Calculated properties

## AgMnBr3 (C2/m), neutral Ag vacancy, 30-atom cell
HSE06 results
calculated largest spacing between adjacent energy levels near the Fermi level: 3.516 eV
calculated gap between the highest occupied and lowest unoccupied levels: 0.000 eV
total magnetization of the cell: 29 μ_B
maximum spin magnetic moment on a single atom: 4.525 μ_B

## Ni₂Pt₂CoSi₄ (P3m1, no. 156), (112̄0) face, 7.8 Å slab
vdW-DF2 results
remark: doubtful: it includes the strain energy of another functional's geometry
surface energy σ: 0.97 J/m^2

## SnTiS₄ (Imma, no. 74), (110) face, 5.0 Å slab
WC results
E_vac − E_VBM: 6.05 eV

## Ga₃Pt₄La₂Si (P4̄m2, no. 115), neutral lanthanum-on-gallium antisite defect (LaGa) (4-fold site), supercell size: 30 atoms, reference: pure elements
SevenNet-0 (machine-learned potential) results
defect formation energy: 1.06 eV

## V₃Zr₄N₇ (R3m, no. 160)
SOGGA11 results
density of electronic states g(E) within roughly 0.4 eV on either side of the Fermi level: 0.577 states/eV per atom

## Hf₂S (P6₃/mmc, no. 194)
PBEsol results
density of electronic states g(E) within roughly 0.4 eV on either side of the Fermi level: 0.486 states/eV per atom

## Ga₈Te₃Se₅ (Cm, no. 8), neutral interstitial copper (Cuᵢ), supercell size: 32 atoms, reference: pure elements
HSE06+D3(BJ) results
remark: doubtful: it includes the strain energy of another functional's geometry
defect formation energy: 1.77 eV

## TeSe₂, tantalum-on-tellurium substitution (TaTe) in a sheet, substituted fraction x = 1/16
LDA results
remark: doubtful
vacuum work function: 5.05 eV

## Al₃AuRu₂ (P4/mmm, no. 123), (110) face, 4.3 Å slab
LDA results
vacuum work function: 5.03 eV

## PbTe₂ (Pa3̄, no. 205), (001) face, 15.3 Å slab
r2SCAN results
E_vac − E_VBM: 4.44 eV

## TiHf₂Se₂Te₄ (C2/m, no. 12)
rVV10 results
heat of formation: -0.87 eV/atom

## Pd3Se4 (C2/m)
r2SCAN results
heat of formation: -0.32 eV/atom